{"compound": "(0001) face of graphite", "system": "one impact of a neutral 5 eV Ar atom, incident at 60° from the normal, on a line that passes 1.38 Å from C at the top and 1.31 Å from C at the top, slab at 0 K", "method": "r2SCAN molecular dynamics", "remark": "not checked against measurements; one trajectory, not a mean", "exit angle of the reflected Ar (from the normal) [degrees]": 68, "scattering angle of the reflected Ar (from its incident direction) [degrees]": 52}